{"formula": "zinc-blende gallium phosphide", "case": "Sn replacing P (Sn_P), q = -1, defect density 1×10²⁰ cm⁻³, without phonon-carrier scattering", "xc": "r2SCAN + T-matrix and Boltzmann transport", "remark": "this method missed its lab check on dopants that give free carriers; the defect's scattering is probably a little low", "kL (T = 300 K, boundary scattering length 20 nm) [W/mK]": 6.17, "kL (T = 300 K, boundary scattering length 100 nm) [W/mK]": 12.8, "kL (T = 300 K, boundary scattering length 1000 nm) [W/mK]": 23.1}
{"formula": "monoclinic zirconia", "case": "Sn replacing Zr (Sn_Zr), neutral, 1e20 defects/cm³, axes a < b < c", "xc": "HSE06 (partly with r2SCAN force constants) + T-matrix and Boltzmann transport", "remark": "the same calculation in r2SCAN missed its lab check; the host's anharmonic force constants fit less well than usual", "lattice thermal conductivity κ_lat in the [100] direction at 300 K [W/mK]": 9.82, "phonon thermal conductivity in the b direction at 300 K [W/mK]": 11.8, "lattice thermal conductivity perpendicular to the ab plane at 300 K [W/mK]": 8.79}
{"formula": "w-AlN", "case": "Bi on Al's site, charge +2, no free-carrier scattering, 1e20 defects/cm³, averaged over directions", "xc": "r2SCAN + T-matrix and Boltzmann transport", "remark": "this method missed its lab check on dopants that give free carriers; the defect's scattering is probably a little low", "kL (T = 300 K, boundary scattering length 20 nm) [W/mK]": 27.8, "kL (T = 300 K, boundary scattering length 100 nm) [W/mK]": 54.8, "kL (T = 300 K, boundary scattering length 1000 nm) [W/mK]": 78.3}
{"formula": "α-alumina", "case": "H replacing O (H_O), defect charge +1, conc. 1E20 cm-3, w/o free-carrier scattering, directional avg.", "xc": "HSE06 (partly with r2SCAN force constants) + T-matrix and Boltzmann transport", "remark": "the same calculation in r2SCAN missed its lab check on dopants that give free carriers; the defect's scattering is probably a little low", "κ_lat at 300 K with the defect modeled as a pure force-constant perturbation [W/mK]": 33.3}
{"formula": "diamond cubic Si", "sg": "Fd-3m", "case": "Zn on Si's site, neutral, 2 unpaired electrons, 1e20 defects/cm³", "xc": "r2SCAN + T-matrix and Boltzmann transport", "remark": "this method missed its lab check; leaves out scattering by the defect's spin or reorientation; rough, as its electronic state depends on the k-points; sensitive to a small gap between the defect's levels", "kL (T = 300 K, boundary scattering length 20 nm) [W/mK]": 12.3, "kL (T = 300 K, boundary scattering length 100 nm) [W/mK]": 22.0, "kL (T = 300 K, boundary scattering length 1000 nm) [W/mK]": 34.1}
{"formula": "wurtzite gallium nitride", "sg": "P6₃mc, #186", "case": "F interstitial (Fᵢ), defect charge -1, conc. 1E20 cm-3, w/o free-carrier scattering, directional avg.", "xc": "PBEsol (partly with r2SCAN force constants) + T-matrix and Boltzmann transport", "remark": "the same calculation in r2SCAN missed its lab check on dopants that give free carriers; the defect's scattering is probably a little low", "kL (T = 300 K, boundary scattering length 20 nm) [W/mK]": 17.8, "kL (T = 300 K, boundary scattering length 100 nm) [W/mK]": 43.7, "kL (T = 300 K, boundary scattering length 1000 nm) [W/mK]": 90.5}
{"formula": "zinc-blende InP", "sg": "F-43m", "case": "Mn on In's site, charge -1, 5 unpaired electrons, no free-carrier scattering, 1e20 defects/cm³", "xc": "HSE06 (partly with r2SCAN force constants) + T-matrix and Boltzmann transport", "remark": "the same calculation in r2SCAN missed its lab check on dopants that give free carriers; the defect's scattering is probably a little low; leaves out scattering by the defect's spin or reorientation; the change in the bonds probably reaches beyond the atoms calculated", "kL (T = 300 K, boundary scattering length 20 nm) [W/mK]": 4.30, "kL (T = 300 K, boundary scattering length 100 nm) [W/mK]": 10.5, "kL (T = 300 K, boundary scattering length 1000 nm) [W/mK]": 23.8}
{"formula": "zincite (zinc oxide)", "case": "Hf replacing Zn (Hf_Zn), q = +2, w/o free-carrier scattering, directional avg.", "xc": "r2SCAN + T-matrix and Boltzmann transport", "remark": "this method missed its lab check on dopants that give free carriers; the defect's scattering is probably a little low; the change in the bonds probably reaches beyond the atoms calculated", "phonon thermal conductivity at 300 K and a defect density of 1 × 10¹⁷ cm⁻³ [W/mK]": 48.0, "kL (300 K, defect conc. 1e18 cm⁻³) [W/mK]": 47.1, "κL at 300 K with 1 × 10¹⁹ defects/cm³ [W/mK]": 41.5, "lattice thermal conductivity κL (300 K, 1e20 defects/cm³) [W/mK]": 24.9, "lattice part of the thermal conductivity at 300 K with 1 × 10²¹ defects per cm³ [W/mK]": 8.43}